crystal  space group  method  remark  E_mix (ref. CoPt₂Al₄ and IrPt₂Al₄, both R3̄m) [meV atom⁻¹]
Al₈Pt₄IrCo  C2/m  r²SCAN+rVV10  doubtful: it includes the strain energy of another functional's geometry  3.586